Formula & Case & Method & Remark & Permeation energy barrier ΔE_perm (top of the easiest pathway through the glass, with the free gas as zero) [eV] & Energy barrier for diffusion along the easiest path through the glass (highest point minus lowest-energy site) [eV] \\
\hline
borophosphosilicate glass with three B and two P to 14 Si (modelled as Si28B6P4O75) & one H2 molecule, at one cell's bottleneck, in a ring of 5 Si, 1 B, 1 P and 7 O atoms, centred 2.1 Å from the nearest atom of the undisturbed glass, closest contact H to O 2.38 Å & rev-vdW-DF2 on r2SCAN+rVV10 geometries & not checked against measurements; the glass is a bond-switching model & 0.31 & 0.45 \\